First-principles data

Lu2V2O7 [C2/m], (001) surface by r²SCAN => γ_surf 1.00 J/m2